Task: estimate the HSE06 result for the Feᵢ defect in carbon (No. 227) (charge -1, 1 unpaired electron) (remark: rough, as its spin state depends on the k-points).
Answer: separation between iron and its 7th closest neighboring carbon atom 1.82 angstrom, bond-stretching force constant k between Fe and its 7th closest C atom 17.6 eV/Å², distance from Fe to each of its 8th through 9th closest C neighbors 2.03 angstrom and Fe–C stretching force constant for the 8th to 9th nearest C atoms 7.8 eV/Å²

Q: What does HSE06 on r²SCAN geometries give for an O atom (bonded to 2 In and 1 Ga at 1.84 to 2.22 Å) in amorphous indium gallium zinc oxide with an atomic ratio of In:Ga:Zn = 2:2:1 (defect-free, quenched sample 3) (remark: such values missed their lab check; a learned potential made the glass)?
A: The ¹⁷O C_Q is 5.77 MHz.

Q: What does ωB97X-D3(BJ) give for gaseous Ru(PhEt) (name: (ethylbenzene)ruthenium)?
A: The vibrational zero-point energy is 4.356 eV.

Q: What does PBE0-D3(BJ)//ωB97X-D3(BJ) give for gas-phase dissociative attachment (e + C₃H₈ → CH₃⁻ + C₂H₅) (parent molecule: propane) (remark: not checked against measurements)?
A: The 0 K thermochemical limit for the reaction is 3.73 eV.

Task: estimate the harmonic free energies on optB88-vdW//rev-vdW-DF2 result for an adlayer of atomic N on Mo/Si-terminated tetragonal MoSi2(110) (1.25 nm² cell) (remark: not checked against measurements; rough, and ignores reactions; a lower bound, as no denser layer was counted).
Answer: equilibrium adlayer density at 200 °C in 10 Pa N₂ 2.4 per nm², equilibrium adlayer density at 300 °C in 10 Pa N₂ 2.4 per nm² and equilibrium adlayer density at 400 °C in 10 Pa N₂ 2.4 per nm²

Task: estimate the r²SCAN + SOC + Boltzmann transport with a constant relaxation time result for beta-magnesium silver antimonide (r2SCAN structure) (remark: the same calculation in r2SCAN missed its lab check on Hall coefficients for a constant mean free path).
Answer: normal Hall coefficient at 295 K (low field along a, negative for n-type conduction) 12.1 ×10⁻¹⁰ m³/C, ordinary Hall resistivity per unit field ρH/B at 295 K for weak B along c (negative for electron-like conduction) -7.69 ×10⁻¹⁰ m³/C and orientation-averaged normal Hall coefficient at 295 K (low field, negative for n-type conduction) 5.53 ×10⁻¹⁰ m³/C

Task: estimate the r²SCAN+rVV10 result for Zr(NEtMe)4 adsorbed on α-cristobalite SiO2(101) with 4.9 single silanols per nm² (coverage 0.61 per nm², intact) (remark: at best metastable, as a reacted form is lower in r2SCAN+rVV10).
Answer: shortest O-H···N hydrogen bond length, from surface H to acceptor N 1.56 angstrom, largest change in zirconium-nitrogen bond length on adsorption 0.124 angstrom and largest change in carbon-nitrogen bond length on adsorption 0.018 angstrom

Q: What does rev-vdW-DF2 give for GaEt3 adsorbed on Ru(0001), with a quarter layer of O in hcp hollows (2×2) (coverage 0.99 per nm², intact) (remark: at best metastable, as a reacted form is lower in r2SCAN+rVV10)?
A: The shortest interfacial Ga-O bond, adsorbate Ga to substrate O is 2.11 angstrom.

Q: What does a collision-limit estimate on PBE0-D3(BJ) with Lindemann falloff give for the gas-phase reaction Al(CH3CH2CH2CH2)(CH3)2 → Al(C2H4)(CH3)2 + C2H5 (remark: not checked against measurements)?
A: The log10 of an upper bound on the rate constant in s⁻¹ at 300 °C, in 100 Pa of N₂ is -7.0.

Task: estimate the LDA result for wurtzite AlN with Ti on 4.17% of the cation sites and C on 4.17% of the anion sites (stress-free, one quasi-random Al46Ti2C2N46 cell) (remark: not checked against measurements).
Answer: a lattice parameter 3.106 angstrom and cell parameter c 4.941 angstrom

Q: What does transition-state theory on rev-vdW-DF2//r²SCAN+rVV10 give for tris(dimethylamino)(methyl)silane adsorbed on clean (100)-oriented TiN surface (1.16 nm² cell) (remark: not checked against measurements)?
A: The molecular desorption activation energy from the local Arrhenius slope at 250 °C is 0.87 eV, the log10 of the molecular desorption rate constant in s⁻¹ at 150 °C is 10.8 and the log10 of the molecular desorption rate constant in s⁻¹ at 250 °C is 12.8.

Task: estimate the binary-encounter-Bethe (BEB) theory on Hartree-Fock orbitals with an ωB97M-V threshold result for gaseous ZrMeF2 (name: difluoro(methyl)zirconium) (remark: not checked against measurements; Hartree-Fock's electronic state may differ from DFT's).
Answer: kiz (Maxwellian, Te = 2 eV) 4e-16 m³/s, kiz (Maxwellian, Te = 3 eV) 2.3e-15 m³/s, kiz (Maxwellian, Te = 5 eV) 1.2e-14 m³/s and kiz (Maxwellian, Te = 10 eV) 5.9e-14 m³/s